Simulation summary

formula	symmetry	case	functional	remark	substitution energy E_sub [eV]
Pt5S3Se5Te2	P3m1	O substituting for S (site 3 of 3), 1 in 9	HSE06+D3(BJ)	doubtful: it includes the strain energy of another functional's geometry	1.3
La4GeTe3	Cmmm	As substituting for Ge, 1 in 4	r2SCAN meta-GGA	-	-1.3
Mg3AuZn2	P4/mmm	Cd substituting for Zn, 1 in 8	optPBE-vdW	-	0.1
Ti2Pt9In	P4/mmm	W substituting for Ti, 1 in 4	HSE06 hybrid DFT	doubtful: it includes the strain energy of another functional's geometry	3.1
monoclinic lutetium oxide	C2/m	sulfur dopant on an oxygen site (site 2 of 5), 1 in every 18 substituted	PBEsol+D3	doubtful: it includes the strain energy of another functional's geometry	4.1
AgCN4H4	P-1	platinum dopant on a silver site, 1 in every 4 substituted	rVV10	doubtful: the cell isn't fully relaxed	1.3
hafnium triselenide (HfSe3)	P2_1/m	yttrium dopant on a hafnium site, 1 in every 8 substituted	r2SCAN+D3(BJ)	-	-0.3
Zn6STe5	Pm	aluminum dopant on a zinc site (site 5 of 6), 1 in every 12 substituted	DFT (PBEsol)	-	1.0
SrLi4As2	R-3m	sulfur dopant on an arsenic site, 1 in every 14 substituted	PET-OMat-S+D3(BJ) (machine-learned potential)	-	-1.3
IrRu3	P6_3/mmc	copper dopant on a ruthenium site, 1 in every 18 substituted	DFT-LDA	doubtful: it includes the strain energy of another functional's geometry	0.9
Ti2In2O7	C2/m	sulfur dopant on an oxygen site (2-fold site), 1 in every 21 substituted	DFT (PBEsol)	-	3.8
VNbTa2N4	Pmm2	oxygen dopant on a nitrogen site (next to 1 Nb, 3 Ta and 2 V), 1 in every 16 substituted	DFT (PBEsol)	-	-0.9